First-principles data

crystal, symmetry, functional, remark, energy to give off O2 [eV per molecule]
Li4Sn3O8 (lithium tin oxide), No. 166, r2SCAN, the crystal is unstable, 4.77